Formula & Space group & System & Theory & Result \\
\hline
Sc$_2$In$_2$Zr$_2$N$_3$ & P$\bar{3}$m1 & no spin & r2SCAN & volume 15.5 A^3/atom \\
Y4MgGeSi2 & I4/mcm & - & r2SCAN & average energy of a set of vacancies 1.83 eV \\
W$_2$Os$_3$Ir$_3$ & P2$_1$/m & - & PBEsol & volume 14.3 A^3/atom \\
Sr$_2$Zr$_3$O$_8$ & C2/m & - & HSE06 & computed minimum direct band gap 5.70 eV \\